GGA-PBEsol run on (0 1 0)-oriented In2GaP3 surface (Imm2), 18.2 Å thick layer finished: EA = 4.1 eV
PET-OMat-S+D3(BJ) (machine-learned potential) run on HfSiC2 (P3m1), Al substituting for Si (site 3 of 3), 1 in 9 finished: ΔE_sub = 0.7 eV
GGA-PBE run on (1 0 0)-oriented AuGa surface (Pnma), 9.3 Å thick layer finished: E_vac − EF = 4.3 eV
r²SCAN run on (10-10)-oriented 2H-SiC surface (P63mc), 13.3 Å layer with hydrogen surface passivation finished: EA = 2.1 eV
AM05 run on HfSn2GeO8 (Immm), neutral V_Sn center, 24-atom cell, μi = μi(pure element) (remark: doubtful: it includes the strain energy of another functional's geometry) finished: formation energy = 10.6 eV
GGA-PBEsol run on AgBiS2 (R-3m), (11-20) surface, 6.0 Å film finished: surface energy = 0.7 J m⁻²
PBE+D3(BJ) run on ordered Na0.5Li0.5C (Imm2) finished: LiC–NaC mixing energy (Immm endmembers as reference) = 74.87 meV per atom
GGA-PBE run on EuCo2Al9 (P6/mmm), neutral V_Co center, cell size N_atoms = 24 finished: net spin magnetisation per cell = 14.06 μ_B, largest local spin magnetic moment μ_spin = 6.587 μ_B
GGA-PBEsol run on AgHF2 (R-3m), (11-20) surface, 5.6 Å film finished: EA = 3.9 eV
GGA-PBEsol run on TaW2Si6 (C2/m), vanadium atom occupying a tantalum lattice site, 1 of 5 replaced finished: ΔE_sub = 0.0 eV
LDA run on (1 0 0)-oriented TiMoC surface (I-4m2), 8.5 Å thick layer finished: E_vac − EF = 4.3 eV
GGA-PBE run on (0 1 0)-oriented NiFe surface (Cmmm), 16.1 Å thick layer finished: surface energy = 2.2 J m⁻²
GGA-PBEsol run on CsKAg4Cl4IBr (Pm), neutral Li interstitial, 24-atom cell, from the pure elements finished: formation energy = -1.0 eV
GGA-PBEsol run on ordered In0.4Ga0.2Al0.4P (Cm) finished: E_form = -0.4 eV per atom
PET-OMat-S+D3(BJ) (machine-learned potential) run on ordered W0.25Mo0.75S2 (Cm) finished: GH = 36.45 GPa, isotropic Young's modulus in the Voigt–Reuss–Hill (VRH) scheme = 90.71 GPa, νH = 0.244
GGA-PBEsol run on PdPtTe2 (P21/m) finished: lattice parameter a = 6.885 angstrom, cell length b = 3.970 angstrom, cell length c = 6.902 angstrom, angle β between the conventional lattice vectors a and c = 109.5 deg
GGA-PBEsol run on LiC (Immm), (010) surface, 7.2 Å film finished: EA = 3.6 eV
r²SCAN run on ordered Sn0.5Si2.5C (Cm) finished: E_form = 0.2 eV per atom
GGA-PBE run on ZnSiO3 (Imm2), Al_Zn center, 25% Al doping finished: lattice parameter a = 2.792 angstrom, cell length b = 11.49 angstrom, cell length c = 6.060 angstrom, average distance from the dopant site to its 4 nearest neighbors = 1.786 angstrom, relative change in volume per atom = 5.930 %
HSE run on (0 1 0)-oriented SnHfS3 surface (Pnma), 7.4 Å thick layer finished: calculated band gap Eg = 2.2 eV
GGA-PBE run on SiTe2, neutral Si-on-Te antisite in a sheet, 36-atom cell finished: E_vac − EF = 4.8 eV
GGA-PBE run on ordered Mg0.5Zn0.5F2 (Cmmm), Ga_Zn center, 1 of 4 replaced finished: lattice parameter a = 6.748 angstrom, cell length b = 6.774 angstrom, cell length c = 3.158 angstrom, average distance from the dopant site to its 6 nearest neighbors = 2.132 angstrom, relative change in volume per atom = 2.187 %
GGA-PBEsol run on Mo (Im-3m), (110) surface, 11.2 Å film (remark: doubtful: it includes the strain energy of another functional's geometry) finished: surface energy = 3.1 J m⁻² [experimental value: Mo (bcc, Im-3m): mean surface energy = 2.2 J/m²]
SevenNet-l3i5 (machine-learned potential) run on Cs2FCl (R-3m), neutral V_Cs center, 28-atom supercell, -1.2% in-plane biaxial strain, (0001)-oriented in the ordered crystal's frame, pure-element reservoirs finished: formation energy = 3.3 eV
r²SCAN run on Bi2Te2S (R-3m), two-dimensional (2D) nanosheet, 2L finished: E_vac − E_VBM = 5.3 eV
GGA-PBE run on In2GaB3N3P3 (P31m), neutral B_i center, cell size N_atoms = 36 finished: largest atomic shift in the host crystal = 0.734 angstrom
LDA run on NaH (I4/mmm), neutral Na vacancy, under +1% of biaxial strain in the (001) plane, 32-atom cell, H-rich (remark: doubtful: it includes the strain energy of another functional's geometry) finished: formation energy = 2.8 eV
GGA-PBE run on InGaAlAs3, film, in (010) orientation,, thickness ≈ 10 Å, indexed as {100} in the underlying tetragonal cell, Sb substituted for the outermost As finished: EA = 4.1 eV
GGA-PBEsol run on BaGaBO3H2 (P63/m) finished: lattice parameter a = 5.043 angstrom, cell length c = 8.636 angstrom
PW91 run on HfSSe (P3m1), sheet, 2 layers finished: calculated minimum direct energy gap = 1.607 eV
RPBE run on (1 0 1)-oriented Zr2Si surface (I4/mcm), 4.1 Å thick layer (remark: doubtful: it includes the strain energy of another functional's geometry) finished: surface energy = 1.8 J m⁻²
GGA-PBEsol run on TiTa2NbAl12 (Pmmm), neutral Al_Ta center, 32-atom cell, μi = μi(pure element) finished: formation energy = 2.2 eV